A Si atom (in Cl4HOSi2; bonded to 3 Cl and Si) of the adsorbed product of the step O-Si(SiCl3)Cl2* + H2O → O-Si(SiCl3)Cl(OH)* + HCl (earlier: Si2Cl6 binds at O-H and loses Cl as HCl; SiCl3 = trichlorosilyl) on (101) surface of α-cristobalite SiO₂ with a single-silanol density of 4.9 nm⁻² (at a coverage of 0.61/nm²) was studied in PBEsol ΔSCF on r²SCAN+rVV10 geometries (remark: not checked against measurements; the product may have lower forms), where its core-level Si 2p3/2 binding-energy shift (relative to Si bonded to 3 Cl and Si in gaseous Si2Cl6) equals -0.45 eV.

An O atom (bonded to 2 Ga and 1 Zn; 3.00 Å from the defect) at an O vacancy (charge +2; the missing O was bonded to 1 In, 1 Ga and 1 Zn; nearest metals Zn at 1.7 Å, In at 2.3 Å, Ga at 2.3 Å, Ga at 3.3 Å and Zn at 3.5 Å) in low-density amorphous InGaZnO₄ (4.75 g/cm³) was studied in LAK on r²SCAN geometries (remark: such values missed their lab check; a learned potential made the glass), where its quadrupole coupling C_Q of ¹⁷O equals 3.67 MHz.

Within RPBE, HF adsorbed on the bare (0001) facet of Ti (coverage 0.84 per nm², reacted: split into F (on Ti) and H (on Ti), 1 F-H bond opened) (remark: the slab's magnetism is unchecked) is found to have a shortest bond from adsorbate F to surface Ti of 2.12 Å.

B–N bond cleavage in adsorbed BN on Ir(111), leaving B* and N* was studied in RPBE//rev-vdW-DF2, where its activation barrier from the adsorbed reactant equals 1.06 eV.

The F–F complex (F_{O}–Fᵢ) in monoclinic HfO₂ (space group P2₁/c) (charge +1, spin 1/2, on the O site with 3 Hf at a mean 2.08 Å, about C1 symmetry, nucleus: O with 1 F at 2.13 Å, 3 Hf at 2.16 to 2.22 Å and 1 O at 2.22 Å, with the most spin) was studied in HSE06 hybrid DFT (remark: a lower, rearranged state exists), where its principal ¹⁷O hyperfine value (smallest in size) equals 47.2 MHz, its principal ¹⁷O hyperfine value (middle in size) equals 47.7 MHz, its principal ¹⁷O hyperfine value (largest in size) equals -294 MHz and its core-polarization part of the isotropic ¹⁷O hyperfine coupling equals 97.8 MHz.

Within r²SCAN+rVV10//rev-vdW-DF2, the reaction CH2CC* → CH2* + C2* on Mo(111) (remark: not checked against measurements) is found to have a reaction energy (each species adsorbed separately) of -0.10 eV.

Within transition-state theory on r²SCAN+rVV10, the reaction Ti(NMe2)4 → Ti(NMe2)3* + NMe2* (Ti(NMe2)4 = tetrakis(dimethylamido)titanium) at a full inhibitor layer of acetic acid (bound by AcOH → C2H3O2* + ½ H2; 7.6 per nm²), less one molecule per cell, on bare (0001) face of ruthenium (cell footprint 1.57 nm², gas pressure set to 10 Pa) (remark: not checked against measurements; a surface atom is drawn up, over an unknown barrier; from a constrained structure, not a true saddle; the final products' energy is unknown; with estimated vibrations) is found to have a log10 of the net rate per site in s⁻¹, ignoring competing reactions (150 °C) of -73.1, a log10 of the net rate per site in s⁻¹, ignoring competing reactions (250 °C) of -60.4 and a log10 of the net rate per site in s⁻¹, ignoring competing reactions (350 °C) of -51.8.

An In atom (bonded to 5 O at 2.03 to 2.45 Å) in amorphous In2O3 (defect-free, quenched sample 2) was studied in r²SCAN with semicore states (remark: such values missed their lab check, which had only other elements; a learned potential made the glass), where its quadrupole coupling C_Q of ¹¹⁵In equals -205 MHz.

Within r²SCAN+rVV10, polar Pca2₁ ZrO₂ containing Sc on 6.25% of cation sites together with compensating O-site vacancies on 1.56% of O sites ((001) film, ε_xx = ε_yy = -1%, single SQS cell (Zr₃₀Sc₂O₆₃)) is found to have an effective coordination number of Sc of 6.3, a mean bond length of Sc of 2.131 Å, an effective coordination number of Zr of 6.7, a mean bond length of Zr of 2.135 Å, an effective coordination number of O of 3.4 and a mean bond length of O of 2.134 Å.

Within r²SCAN+rVV10, butanal adsorbed on hydroxylated m-ZrO₂(-111) with 4.5 bridging OH/nm² (1.33 nm² of surface per supercell) (remark: includes a rearrangement of the surface) is found to have a change in the cell's dipole moment on adsorption (positive if its positive end points outward) of 0.33 e Å, a zero-point correction to the adsorption energy of 0.07 eV and a harmonic entropy of adsorption (250 °C, 1 bar) of -187 J/(mol K).

The reaction [C6H4N3]* + Mo(CO)6 → [C6H4N3]Mo(CO)5* + CO at a full inhibitor layer of benzotriazole (bound by benzotriazole + NH2* → C6H4N3* + NH3; 3.4 per nm²) on amorphous Si3N4 with 4.3 NH2 and 4.3 NH per nm² (1.16 nm² cell) was studied in r²SCAN+rVV10 (remark: one patch of a glass that a learned potential made; other bonds change too; the slab has a lower form), where its reacting Mo-N distance at the transition state equals 2.76 Å and its reacting Mo-C distance at the transition state equals 2.81 Å.

Within PBEsol on r²SCAN+rVV10 geometries, the 180° domain boundary on (10-10) in wurtzite Ga₀.₇₅₀Y₀.₂₅₀N (zigzag IDB*, single disorder realization, 216 sites) (remark: not checked against measurements) is found to have a wall energy of 156 mJ/m² and a mean barrier for the wall to move one step, held flat of 353 mJ/m².

CH₃NCO on the (111) surface of copper was studied in rev-vdW-DF2, where its shortest bond from adsorbate N to surface Cu equals 2.05 Å, its shortest bond from adsorbate C to surface Cu equals 1.99 Å, its C-H bond length within the adsorbate equals 1.10 Å, its longest C-N bond length within the adsorbate equals 1.48 Å and its C-O bond length within the adsorbate equals 1.21 Å.

Within rev-vdW-DF2 on r²SCAN+rVV10 geometries, the reaction Si-O + H2 → Si-H + H-O of one molecule with one Si-O bond in phosphosilicate glass with one P to eight Si (modelled as Si32P4O74) (at the bond with the lowest transition state found) (remark: barely checked against measurements; the glass is a bond-switching model; probably about 0.2 eV too low, to judge by coupled cluster on molecules) is found to have an activation barrier (from the molecule's lowest state beside the bond) of 2.09 eV.

Within DFT (PBEsol), Ti₈C₅ (space group R-3m) (r2SCAN-relaxed structure) is found to have a product ρλ of resistivity and mean free path (constant mean free path, along a) of 34.7 ×10⁻¹⁶ Ω m², a product ρλ of resistivity and mean free path (constant mean free path, along c) of 37.9 ×10⁻¹⁶ Ω m² and a product ρλ of resistivity and mean free path (constant mean free path, from the conductivity's mean over directions) of 35.7 ×10⁻¹⁶ Ω m².

Within CCSD(T)//PBE0-D3(BJ), the gas-phase reaction LaCp2(SiMe3) → LaCp2 + SiMe3 (remark: not checked against measurements; a large T1 diagnostic) is found to have a bond dissociation enthalpy at 298 K of 240.7 kJ/mol.